GGA-PBE gives MgHfFe2Pt2 in Imm2 an a of 4.829 Å, a cell length b of 5.379 Å, a c-axis lattice parameter of 7.276 Å, a mass per unit volume of 12.38 g cm⁻³, a nearest-neighbor distance averaged over all atoms of 2.620 Å and a shortest bond length from Pt to its first coordination sphere of 2.560 Å. GGA-PBE gives SrSnNbTiO6 in F-43m an a of 8.010 Å, a mass per unit volume of 5.727 g cm⁻³, a nearest-neighbor distance averaged over all atoms of 2.162 Å, a shortest bond length from Nb to its first coordination sphere of 2.014 Å and a d_max from Nb to its first coordination shell of 2.014 Å. GGA-PBE gives ScFeAl in Amm2 an a of 8.357 Å, a cell length b of 5.195 Å and a c-axis lattice parameter of 8.837 Å. GGA-PBE gives Ga2AlAs3 in I-4m2 an a of 4.067 Å, a c-axis lattice parameter of 17.18 Å, a mass per unit volume of 4.572 g cm⁻³, a nearest-neighbor distance averaged over all atoms of 2.485 Å, a shortest bond length from Al to its first coordination sphere of 2.481 Å and a d_max from Al to its first coordination shell of 2.481 Å.